* zinc-blende gallium arsenide (space group F4̄3m), Ga-Sn pair (GaAs–SnGa): hybrid DFT (HSE06) (remark: Ga_As–Sn_Ga(0) can rearrange into a lower defect) binding energy (positive if they attract) (between neutral defects) 1.71 eV
* Hf₃Sn₂S₈ (space group C2/m), (3 1 1̄) slab, S termination above S and Hf, from the bulk band edges: hybrid DFT (HSE06) electron affinity 4.53 eV
* RbLiThS3 (space group Cmcm), Li migration by the interstitial mechanism, charge: 1, path: the easiest: HSE06 on a learned potential's paths migration barrier 0.29 eV
* β-Ga2Se3 (space group Cc), neutral Se vacancy, site 4a at 0.13 0.41 0.36, Se-rich: DFT (r2SCAN) unrelaxed formation energy 2.65 eV, change of net moment 0.0 μB